Hf3Cu4Si2(10-10) (P-62m), 21.6 Å slab by GGA-PBEsol => average DOS within approximately ±0.2 eV of the Fermi level 0.442 states/eV per atom